DFT results

compound	space group	case	observed	method	remark	result
MgAlInSe4	Imma	-	-	PET-OMAD-S (machine-learned potential)	-	transverse wave speed cT in a polycrystalline solid 2.067 km/s; θD^el 240.4 K
BeLiVO4	I-4	+0.75% biaxial strain in the (100) plane	-	r²SCAN	-	V/N 11.1 Å³/atom
NiPtCo2Fe2	P4/mmm	-	-	r²SCAN	without LO-TO splitting	highest-frequency Γ mode without LO–TO splitting 278 1/cm
KRbIn2As2O	Cm	-	-	PET-MAD-S 1.6 (machine-learned potential)	without LO-TO splitting	highest-frequency Γ mode without LO–TO splitting 583 1/cm
ordered In0.5Al0.5As0.5Sb0.5	Pmm2	at 0.5 GPa	-	AM05	-	V/N 28.4 Å³/atom
InB3N4	P-43m	at 3 GPa	-	TASK	-	calculated Eg 4.49 eV
zincite (ZnO)	-	+1.6% biaxial strain in the (10-10) plane, other dimensions held	unstrained ZnO (P63mc): band gap 3.2 eV (bulk)	GLLB-SC	-	calculated min. direct gap 2.228 eV
Sc3InGaN5	Imm2	-	-	DFT-LDA	doubtful: it includes the strain energy of another functional's geometry	heat of formation -1.41 eV atom⁻¹
high-temperature tetragonal NbPO5	-	-	-	r²SCAN	-	calculated min. direct gap 4.002 eV
RuSn2	I4/mcm	-2% biaxial strain in the (110) plane	-	BEEF-vdW	-	average DOS within approximately ±0.2 eV of the Fermi level 0.742 states/eV per atom; E(ε) − E(0) 11.97 meV per atom; mean in-plane normal stress in the tension-positive convention -4.782 GPa
BrCl	Cmcm	+0.5% biaxial strain in the (100) plane	-	PBEsol+D4	doubtful: it relaxed to a cell whose proportions differ from the given one's by over 8%	frequency of the lowest Γ-point optical mode (negative values denote imaginary frequencies) 45.25 1/cm
full-Heusler Fe2TiGe	Fm-3m	-	-	GGA-PBEsol	-	V/N 11.6 Å³/atom
AgAsN2	I-42d	-	-	optB88-vdW	-	V/N 13.5 Å³/atom
Ca4PoTe3	Pm-3m	-	-	GGA-PBEsol	-	heat of formation -1.59 eV atom⁻¹
TiGe3C4	P3m1	-	-	PET-MAD-S 1.6 (machine-learned potential)	-	heat of formation 0.22 eV atom⁻¹
Sn2PtCdO6	Cmmm	+0.75% uniaxial strain along [001]	-	HSE	doubtful	calculated min. direct gap 1.483 eV